First-principles data

## Mg5P8 in C2/m, neutral point defect Mg_P (site 1 of 3), 26-atom cell
DFT-HSE06 results
theoretical widest gap near the Fermi level: 0.454 eV
theoretical gap between filled and empty levels: 0.000 eV

## In3La3Pt2 in P-62m, point defect Gd_La, 1 in 9
DFT-PBEsol results
lattice constant a: 7.758 Å
lattice constant c: 3.869 Å
mean distance from the doped site to its 10 nearest neighbours: 3.178 Å
change in volume per atom: -1.085 %

## AuZr3 in P4/mmm, point defect Ni_Au, 1 in 8
r2SCAN+SOC results
density of states within about 0.4 eV of the Fermi level: 0.826 states/eV per atom

## IrLaNi2 in R3m
rMS-RPBEl results
density of states within about 0.2 eV of the Fermi level: 0.637 states/eV per atom
mean Fermi velocity: 3.193 10⁵ m/s

## φ-Al10Mn3, point defect As_Al (12-fold site), 1 in 20
vdW-DF2 results
remark: doubtful: it includes the strain energy of another functional's geometry
substitution energy: 1.60 eV

## F5MnSr in C2/c, point defect O_F (site 1 of 3), 1 in 20
DFT-r2SCAN results
remark: not the ground state
lattice constant a: 9.301 Å
lattice constant b: 6.564 Å
lattice constant c: 7.972 Å
mean distance from the doped site to its 2 nearest neighbours: 1.852 Å
change in volume per atom: -2.372 %

## Hf3SiO8 in P-43m, Bi substituting for Si, 1 in 4
DFT-PBEsol results
net spin moment of the cell: 1 μB
largest spin moment on one atom: 0.159 μB

## Ti6Al2C in Fm-3m, (111) surface, 9.4 Å film
DFT-r2SCAN results
remark: doubtful: it includes the strain energy of another functional's geometry
surface energy: 1.90 J/m2

## As2BaCrNi in I-4m2, neutral point defect v_Ba, 25-atom cell
DFT-PBEsol results
mean outward shift of the defect site's first shell of neighbours: 0.016 Å
largest shift of a host atom: 0.182 Å

## CrGaPd14 in P4/mmm, neutral point defect B_i, 32-atom cell
DFT-PBEsol results
density of states within about 0.4 eV of the Fermi level: 1.099 states/eV per atom
spin polarisation near the Fermi level: 16.84 %
largest spin moment on one atom: 2.709 μB

## Cr4TaTi in F-43m, point defect Mn_Ti, 1 in 4
AM05 results
density of states within about 0.4 eV of the Fermi level: 0.836 states/eV per atom
spin polarisation near the Fermi level: 13.07 %
net spin moment of the cell: 3.932 μB
largest spin moment on one atom: 2.901 μB

## LaInF6 in Fm-3m, S substituting for F, 1 in 24
DFT-r2SCAN results
lattice constant a: 8.638 Å
mean distance from the doped site to its 2 nearest neighbours: 2.740 Å

## ordered Bi2Se0.5Te2.5 in P2/m
r2SCAN+D3(BJ) results
mean distance from Bi to its 6 nearest neighbours: 3.114 Å

## GaIrSrZn in R3m, neutral point defect v_Sr, 32-atom cell, from the pure elements
r2SCAN+rVV10 results
defect formation energy: 3.08 eV

## InVO4 in Cmcm, Se substituting for V, 1 in 6
DFT-HSE06 results
lattice constant a: 5.808 Å
lattice constant b: 8.445 Å
lattice constant c: 6.690 Å
mean distance from the doped site to its 4 nearest neighbours: 1.751 Å
change in volume per atom: 0.370 %

## Ag2Se3Si in P2_1/c
DFT-PBEsol results
bulk modulus: 38 GPa